Computed values

compound & symmetry & theory & result \\
\hline
monoclinic Cr$_{3}$Zr$_{2}$Si$_{4}$ & P2$_{1}$/c & DFT-r2SCAN & net magnetic moment 0.0 μB/atom \\
FrCu2ICl2 & P21/m & r2SCAN+rVV10 & electrons per atom (filled shells, Cu 3d) 9.8; band centre from the valence band top (filled shells, Cu 3d) -1.24 eV; electrons per atom (filled shells, I 5p) 5.4; band centre from the valence band top (filled shells, I 5p) -3.49 eV; electrons per atom (filled shells, Cl 3p) 5.7; band centre from the valence band top (filled shells, Cl 3p) -3.64 eV \\
orthorhombic Cu$_{2}$BiYSr$_{2}$O$_{7}$ & Ima2 & r2SCAN shifted to the HSE06 gap & refractive index at 589 nm (along a) 2.52; refractive index at 589 nm (along b) 2.89; refractive index at 589 nm (along c) 2.87 \\
monoclinic DyTbNa$_{2}$Te$_{4}$ & P2/m & r2SCAN+rVV10 & nearest neighbours (Dy–Te) 3.08 Å; nearest neighbours (Tb–Te) 3.09 Å; nearest neighbours (Na–Te) 3.20 Å \\
tetragonal Ga$_{2}$Ta$_{2}$Y & I4/mmm & DFT-r2SCAN & field gradient Vzz (Y) -4.11 ×10²¹ V/m²; field gradient's asymmetry (Y) 0.00; field gradient Vzz (Ta) 2.42 ×10²¹ V/m²; field gradient's asymmetry (Ta) 0.00; quadrupole coupling size (Ta) 186 MHz; highest NQR line (Ta) 39.8 MHz \\
monoclinic PdRhLa$_{2}$ & P2$_{1}$/m & DFT-r2SCAN & electrons per atom (filled shells, La 5d) 2.1; band centre from the Fermi level (filled shells, La 5d) -2.26 eV; electrons per atom (filled shells, La 4f) 0.2; band centre from the Fermi level (filled shells, La 4f) -2.10 eV; electrons per atom (filled shells, Rh 4d) 8.4; band centre from the Fermi level (filled shells, Rh 4d) -2.31 eV \\
orthorhombic Au$_{2}$AgBa$_{3}$ & Cmmm & DFT-r2SCAN & permittivity at 633 nm (ε1) 0.24; permittivity at 633 nm (ε2) 6.0 \\
orthorhombic AgBaF$_{4}$ & Cmcm & DFT-HSE06 & calculated band gap 0.0 eV \\
triclinic AuSbCl$_{6}$ & P$\bar{1}$ & r2SCAN+rVV10 & calculated least direct gap with spin-orbit coupling 1.33 eV \\
tetragonal ZnTaTi$_{2}$ & P4/mmm & DFT-r2SCAN & volume 16 Å³/atom \\
monoclinic Ni$_{3}$Sr$_{2}$F$_{10}$ & C2/m & r2SCAN+U & hole mass (along b) 10 m_e; hole mass (along a) 26 m_e \\
rhombohedral RhBa$_{6}$P & R$\bar{3}$ & DFT-r2SCAN & mean Bader charge (Ba) 0.75 e; mean Bader charge (Rh) -2.38 e; mean Bader charge (P) -1.98 e \\
tetragonal RhCaSi$_{3}$ & I4mm & DFT-r2SCAN & calculated band gap 0.0 eV \\
monoclinic SOCl$_{2}$ & P2$_{1}$/c & r2SCAN+rVV10 & electrons per atom (filled shells, S 3p) 2.4; band centre from the valence band top (filled shells, S 3p) -4.98 eV; electrons per atom (filled shells, Cl 3p) 5.2; band centre from the valence band top (filled shells, Cl 3p) -1.58 eV; electrons per atom (filled shells, O 2p) 4.7; band centre from the valence band top (filled shells, O 2p) -3.28 eV \\
Sc6Rh5Pt & Cmmm & DFT-r2SCAN & width of hyperbolic range 0.00 eV; mean interband ε2 from 800 to 2500 nm 32 \\
PdSnS4 & P2/m & r2SCAN+rVV10 & nearest neighbours (Pd–S) 2.41 Å; nearest neighbours (Sn–S) 2.55 Å \\
Ca2FeIr4Ge3 & P-4m2 & DFT-r2SCAN & bulk modulus 150 GPa \\
orthorhombic PuBrCl$_{3}$ & Cmcm & r2SCAN+rVV10 shifted to the HSE06 gap & calculated onset above band gap 0.33 eV; onset of direct absorption at 10 per μm 2.35 eV; direct absorption at 589 nm 0.00 per μm; efficiency of an ideal solar cell 0.5 μm thick by direct absorption 15.1 % \\
monoclinic Tc$_{2}$Sr$_{2}$Si$_{2}$C & C2/m & DFT-r2SCAN & mean interband ε2 from 800 to 2500 nm 15 \\
orthorhombic GaCuNi$_{14}$ & Amm2 & DFT-r2SCAN & nearest neighbours (Ni–Ga) 2.46 Å; nearest neighbours (Ni–Ni) 2.46 Å; nearest neighbours (Ni–Cu) 2.47 Å \\
monoclinic PdAg$_{2}$F$_{4}$ & P2$_{1}$/c & DFT-r2SCAN & net magnetic moment 0.0 μB/atom \\
orthorhombic GaIr$_{6}$Fe$_{5}$ & Cmmm & DFT-r2SCAN & net magnetic moment 0.0 μB/atom \\
monoclinic Y$_{2}$TbTl$_{3}$Te$_{6}$ & C2/m & r2SCAN+rVV10 & electron mass (along a) 0.41 m_e; electron mass (along b) 0.41 m_e; electron mass (normal to the ab plane) 5.2 m_e \\
monoclinic NiHf$_{2}$Si$_{2}$ & C2/m & DFT-r2SCAN & elastic constant (C44) 118 GPa; elastic constant (C55) 102 GPa; elastic constant (C66) 110 GPa; elastic constant (C15) -13.2 GPa; elastic constant (C25) 15.1 GPa; elastic constant (C35) 9.4 GPa \\